Computed values

a Pca2_1 Hf₀.₅Zr₀.₅O₂(001) ferroelectric capacitor with Si-terminated CoSi₂(001) electrodes under short-circuit boundary conditions (8 cation planes thick, ordered alloy, fluorite-type CoSi2 strained to fit the film, abrupt single-domain model, polarization counted from cubic fluorite, with 1/2 O removed for each outermost cation at its top interface, polarized toward the top interface, at the interface that the polarization points toward) was studied in r²SCAN+rVV10 (remark: not checked against measurements; the electrode is strained by up to 5.1%), where its distance between the film's outermost cation plane and the first electrode plane equals 2.22 Å, its rumpling of the electrode's first atomic plane equals 0.13 Å, its net Bader charge on the half of the electrode adjacent to the interface equals -2.62 e/nm², its average net Bader charge of the outermost O in the film equals -1.49 e and its furthest extent of the film's oxygen beyond its last cation layer towards the electrode equals 0.54 Å.
Within r²SCAN ΔSCF, an O atom (neighbours In at 2.08 Å (which has 5 O), In at 2.09 Å (5 O), In at 2.15 Å (5 O)) in amorphous InGaO_x (In/Ga = 1/2) (quenched sample no. 3, free of defects) (remark: not checked against measurements; a learned potential made the glass) is found to have a ΔBE(O 1s) relative to the O mean in the defect-free film of -0.67 eV.
an O vacancy plus N close to the interface between monoclinic-phase HfO₂(001) and amorphous SiO₂ (2.5 Å from interface 1, on the monoclinic HfO₂ side) was studied in HSE06 (remark: one site in one model), where its total spin moment in charge state +1 equals 0.00 μ_B, its shortest bond length of the N atom, to O, charge state +1 equals 1.499 Å and its partial charge of the nitrogen atom from intrinsic atomic orbitals, charge state +1 equals -0.58 e.
Within RPBE//r²SCAN+rVV10, the reaction Ag* + Cl* + CH3OH(g) → Ag vacancy + Ag(OCH3)(g) + HCl(g) at a top Ag atom (originally bonded to 4 Cl) on AgCl(100) slab (1.81 nm² supercell) (remark: r2SCAN+rVV10 missed its lab check on which materials etch; the whole slab distorted, so it may not be the real surface) is found to have an overall reaction energy, normalised to the number of atoms removed of 2.40 eV.
Within RPBE, a single In adatom at a close-packed step of Ni(100) (remark: the same calculation in r2SCAN+rVV10 missed its lab check on metal adatoms) is found to have an E_ads at the step foot (vs. free atom, negative = bound) of -3.150 eV.
the aqueous oxidation of the Si-Si bond of SiH(SiH3)2-SiH3 (a cluster model of silicon) by H2O2 (2 further explicit waters, etchant at 1 mol/L, multistep oxidation) was studied in ωB97M-V/SMD//B3LYP-D4 (remark: this method missed its lab check), where its activation free energy at 25 °C (largest rise from the reactants or any earlier minimum) equals 129.5 kJ/mol, its per-bond log10 TST rate (rate in s⁻¹) for 1 M etchant at T = 25 °C equals -9.9 and its Eyring log(k2/M⁻¹ s⁻¹) per bond at 25 °C and infinite dilution equals -9.9.
Within DD-r²SCAN, the Si-Ti pair (Si(Hf)–Ti(Hf)) in baddeleyite-type HfO₂ (most stable geometry for each charge state) (remark: the spin is unsure; not checked against measurements) is found to have a lowest eigenvalue of the elastic dipole tensor in charge state -2, with the Fermi level at the VBM (positive for lattice expansion) of -4.7 eV, an intermediate principal value of the force dipole tensor (elastic dipole, positive for dilation of the crystal) in the -2 charge state, EF at the valence band top of 3.9 eV and a largest principal value of the elastic dipole tensor in charge state -2 with the Fermi level at the VBM (positive for lattice expansion) of 11.6 eV.
Within transition-state theory on HSE06-D3(BJ)//r²SCAN+rVV10, the reaction GeCl3* + H* → GeCl2* + HCl(g) (elimination from an adsorbed fragment; the group's Cl leaves with the other site's H) at the two atoms of one dimer (Si-GeCl3 and Si-H) on otherwise H-covered Si(001)-2×1 (2.36 nm² cell) (remark: not checked against measurements; the products lie above the transition state; the saddle may be that of another motion) is found to have a log₁₀(k/s⁻¹) for barrier crossing at 400 °C of -6.0, a log₁₀(k/s⁻¹) for barrier crossing at 600 °C of -1.4, a log₁₀(k/s⁻¹) for barrier crossing at 800 °C of 1.6 and a log₁₀(k/s⁻¹) for barrier crossing at 1000 °C of 3.6.
Within HSE06, a regular Ga atom (as a self-trapping site) near the interface of amorphous SiO2 on amorphous InGaZnO4 (5.4 Å into the amorphous InGaZnO4 from interface 1, at a site bonded to 4 O) (remark: one site in one model) is found to have a total spin moment in charge state 0 of 0.00 μ_B.
deposition of solid Mo from gaseous Mo(C₆H₆)₂ and O₃ by Mo(C₆H₆)₂ + 10 O₃ → Mo + 12 CO₂ + 6 H₂O, with all other species gaseous was studied in optB88-vdW//rev-vdW-DF2 (remark: this method missed its lab check, putting depositions too far uphill), where its reaction energy (electronic) equals -76.86 eV, its Gibbs reaction energy at 200 °C, all gases at 1 bar each equals -81.13 eV, its Gibbs reaction energy at 300 °C, all gases at 1 bar each equals -82.13 eV and its Gibbs reaction energy at 400 °C, all gases at 1 bar each equals -83.11 eV.
Within PBE0-D3(BJ)//ωB97X-D3(BJ), the gas-phase silylation reaction WO₂Cl₂ + SiH₂Cl₂ → WO₂(SiHCl₂)Cl + HCl (remark: not checked against measurements) is found to have a heat of reaction ΔH at 298 K of 114.1 kJ/mol.
Within LAK on r²SCAN geometries, an O atom (bonded to 2 Ga and 2 Zn; 3.76 Å from the defect) at interstitial H (charge +1; as a hydroxyl; nearest metals Ga at 2.2 Å, Zn at 2.4 Å, Zn at 2.4 Å, Zn at 2.5 Å and In at 2.7 Å) in amorphous phase of InGaZnO₄ (3 K/ps quench) (remark: such values missed their lab check; a learned potential made the glass) is found to have a ¹⁷O quadrupolar coupling constant C_Q of 3.64 MHz.